Calculated properties

compound, symmetry, case, theory, remark, result
IrTa3, Pm-3n, -, r²SCAN, -, resistivity at 300 K 17.4 μΩ cm
SnLi2Rb2O4, C2/m, -, r²SCAN, -, density 4.991 g/cm³; mean distance to the nearest neighbour 2.157 Å; lattice constant a 12.10 Å; lattice constant b 3.321 Å; lattice constant c 6.436 Å; β of the conventional cell 109.0 °
Sc2Sr3O7, I4/mmm, -, optPBE-vdW, -, volume 14.9 Å³ per atom
SnAlCuSe4, I-4, ε_biax = -2% in the (001) plane, HSE06, -, lattice constant a 5.547 Å; lattice constant c 11.31 Å; density 5.009 g/cm³; mean distance to the nearest neighbour 2.428 Å; shortest distance from Al to its first shell of neighbours 2.400 Å; longest distance from Al to its first shell of neighbours 2.400 Å
L10 CuAu, P4/mmm, -, GGA-PBEsol, without LO-TO splitting, highest zone-center phonon frequency 204 cm⁻¹
HgSrSi, P63/mmc, -, PET-OMat-S (machine-learned potential), -, shear modulus (Hill average) 24.35 GPa; Young's modulus (Hill average) 60.95 GPa; elastic constant C11 97.79 GPa; elastic constant C12 10.29 GPa; elastic constant C13 33.79 GPa; elastic constant C33 39.61 GPa
AlGa2InN2As2, Pm, -, GGA-PBEsol, -, volume 17.2 Å³ per atom
SnGeSTe, Pm, ε_biax = +1% in the (100) plane, GGA-PBEsol, without LO-TO splitting, highest zone-center phonon frequency 213 cm⁻¹